DFT results

Formula & Space group & Functional & Bulk modulus [GPa] \\
\hline
Cu$_2$Ga$_2$Se$_3$Te & #5 & PBEsol & 67 \\